compound, system, theory, distance between the central B and the leaving O [Å], imaginary frequency (absolute value) [1/cm]
third transition state in the aqueous cleavage of the B-O bond of B(OH)2-OSi(OH)3 (a cluster model of borosilicate glass) by acid hydrolysis with H3O⁺, "4 further explicit waters, etchant at 1 mol/L, associative path; at this point: B-O breaks and H transfer", B3LYP-D4/C-PCM, 1.856, 198